bare ruthenium(0001), reaction Ru(dmbd)(CO)3 → C9H9O3Ru* + H* (by C-H scission; Ru(dmbd)(CO)3 = tricarbonyl(2,3-dimethylbutadiene)ruthenium) at a full inhibitor layer of 3-hexyne (bound by hexyne → C6H9* + ½ H2; 3.2 per nm²), less one molecule per cell,, 1.57 nm² supercell, gas pressure 10 Pa
functional: transition-state theory on r2SCAN+rVV10
remark: not checked against measurements; a product has no bond to the surface, and might desorb; with estimated vibrations
log10 of the reverse rate constant in s⁻¹ (250 °C): 11.5

bare silicon (001) wafer surface, 2×1 reconstructed, reaction Si3H8(g) → SiH(SiH3)2* + H* (dissociative adsorption) at the two atoms of one dimer (bare Ge and bare Ge), in-plane supercell area 2.36 nm²
functional: rev-vdW-DF2//r2SCAN+rVV10
remark: not checked against measurements
adsorption energy before reaction (negative if bound): -0.76 eV
reaction energy (from the separated reactants to the product): -1.87 eV

amorphous In-Ga-Zn-O (In:Ga:Zn = 2:1:1), Ga atom (bonded to 4 O; 3.04 Å from the defect) at an O vacancy (charge +2; the missing O was bonded to 1 In, 2 Ga and 1 Zn; nearest metals Ga at 2.1 Å, Ga at 2.2 Å, In at 2.7 Å, Ga at 3.0 Å and Zn at 3.1 Å)
functional: HSE06 on r2SCAN geometries
remark: such values missed their lab check; a learned potential made the glass; includes a lasting rearrangement of the glass
quadrupole coupling C_Q of ⁷¹Ga: 23.0 MHz

the gas-phase ligand exchange Rh(C2H4)2(acac) + BH3 → RhH(C2H4)2 + BH2OC(CH3)(CHC(CH3)(O)), acac: acetylacetonate
functional: ωB97X-D3(BJ)
Rh-H distance (new bond in the first product): 1.50 Å
Rh-H Mayer bond order (new bond in the first product): 0.97
Hirshfeld charge on the Rh in the first product: 0.31 e
B-O distance (new bond in the second product): 1.53 Å
B-O Mayer bond order (new bond in the second product): 1.58
Hirshfeld charge on the B in the second product: 0.06 e